Simulation summary

PET-OMat-S (machine-learned potential) run on orthorhombic IrB₂(1 0 0) slab (Pmmn, orthorhombic), 6.3 Å film finished: surface energy = 1.6 J/m^2
DFT (r2SCAN) run on tetragonal Sc₅In₄Ga(1 1 0) slab (P4/mmm, tetragonal), 9.0 Å film finished: surface energy = 1.0 J/m^2
MACE-MPA-0 (machine-learned potential) run on orthorhombic Fe₄Ni₅(0 1 0) slab (Immm, orthorhombic), 8.8 Å film (remark: doubtful: a label or description may not fit the structure that was computed) finished: surface energy = 2.9 J/m^2
HSEsol run on rhombohedral Pd₂AgCuIn(112̄0) slab (R3m, rhombohedral), 8.7 Å film (remark: doubtful: it includes the strain energy of another functional's geometry) finished: surface energy = 0.7 J/m^2
DFT (PBEsol) run on tetragonal RaPo₃(1 0 0) slab (P4/mbm, tetragonal), 8.2 Å film finished: surface energy = 0.3 J/m^2
r2SCAN+D3(BJ)-ATM run on monoclinic LuYO₄(0 1 0) slab (Cm, monoclinic), 5.4 Å film finished: surface energy = 1.7 J/m^2
DFT (r2SCAN) run on Ir2Rh (I41/amd), (001) surface, 22.9 Å film finished: surface energy = 2.9 J/m^2
DFT (PBEsol) run on AuSnSb (Pbca), (001) surface, 6.6 Å film finished: surface energy = 0.4 J/m^2
r2SCAN+rVV10 run on hexagonal TiAl₂(101̄0) slab (P6₃/mmc, hexagonal), 13.2 Å film finished: surface energy = 1.8 J/m^2
DFT-LDA run on orthorhombic Sc₅SbSe₄(0 1 0) slab (Immm, orthorhombic), 9.7 Å film (remark: doubtful: it includes the strain energy of another functional's geometry) finished: surface energy = 1.1 J/m^2
vdW-DF run on monoclinic Sr₂AuCu(0 1 0) slab (P2₁/m, monoclinic), 8.9 Å film finished: surface energy = 0.7 J/m^2
MEAM (force field) run on hexagonal Mn₃Fe(101̄1) slab (P6₃/mmc, hexagonal), 11.5 Å film finished: surface energy = 1.8 J/m^2